{"formula": "antimonselite (antimony(III) selenide)", "case": "platinum substitutional on antimony (Pt_Sb), at the 4c position, 6 × Se at ⟨d⟩ = 2.95 Å", "xc": "DD-RSH-CAM", "d_NN(Pt–Se) at q = +3 [angstrom]": 2.44, "Pt dopant offset from the lattice site at q = +3 [angstrom]": 0.64, "d_NN(Pt–Se) at q = -1 [angstrom]": 2.43, "Pt dopant offset from the lattice site at q = -1 [angstrom]": 1.10, "d_NN(Pt–Se) at q = -3 [angstrom]": 2.43, "Pt dopant offset from the lattice site at q = -3 [angstrom]": 1.84}